Simulation summary

HSE06 run on MgCd2Zn3S6 in P3m1 finished: calculated band gap = 2.6 eV
HSE06 run on In3Bi3Se7S in R3m finished: calculated band gap = 0.0 eV
r²SCAN0 run on C6H18Cr2N12 in R-3, [1-100] axis strained uniaxially by -1.6% finished: calculated band gap = 6.1 eV
GW (G₀W₀@HSE06) run on SrInGaO4 in Imma, using the BaInGaO4 cell parameters finished: calculated band gap = 3.5 eV
MGGAC run on MoRuCo in Amm2, -1% biaxial strain parallel to (001) finished: calculated band gap = 0.0 eV
HSE06 run on Sr5Ag in P4/mmm, +2% biaxial strain in the (100) plane finished: calculated band gap = 0.0 eV
WC run on NaAuTe2 in C2/m (remark: doubtful: it relaxed to a cell whose proportions differ from the given one's by over 8%) finished: calculated band gap = 0.0 eV
HSE06 run on Na2TlInI4 in Imma finished: calculated band gap = 3.1 eV
HSE06 run on YInOTe2 in P4/nmm, using the YInOSe2 cell parameters finished: calculated band gap = 0.0 eV
HSE06 run on Mg2InSbO6 in R3, [0001] axis strained uniaxially by +1% finished: calculated band gap = 4.1 eV
r2SCAN run on PbAgAsS4 in I-4 finished: calculated band gap = 1.7 eV
r2SCAN run on CrZn6Ga6 in C2/m finished: calculated band gap = 0.0 eV
PBEsol+DMFT run on TiCo6Al6 in Immm, -1% biaxial strain in the (001) plane finished: calculated band gap = 0.0 eV
PBEsol run on Cd2Sn3O8 in C2/m finished: calculated band gap = 1.2 eV
HSE06+D3 run on AsNS2F6 in C2/m, 4 GPa finished: calculated band gap = 3.2 eV
HSE06+D3 run on C6H12N3OP in R3m finished: calculated band gap = 5.4 eV
ωB97X run on FeO4 in C2/c, 1.5 GPa finished: calculated band gap = 6.6 eV
HSE06 run on ZrCd3 in Pm-3m finished: calculated band gap = 0.0 eV
HSE06 run on Y2CoMnO6 in R-3 finished: calculated band gap = 0.0 eV
HSE06 run on RuZn7 in Fm-3m, [001] axis strained uniaxially by +2% finished: calculated band gap = 0.0 eV
r²SCAN0 run on CuAgCdGeSe2Te2 in P1, [010] axis strained uniaxially by -1% finished: calculated band gap = 1.5 eV
HLE16 run on Sn6H14O5 in C2, at 3 GPa finished: calculated band gap = 1.6 eV
DD-PBE0 run on Cs2YScS4 in P-3m1 finished: calculated band gap = 3.1 eV
optB86b-vdW run on PtCoNi2Si8 in R-3m, at 6 GPa finished: calculated band gap = 0.0 eV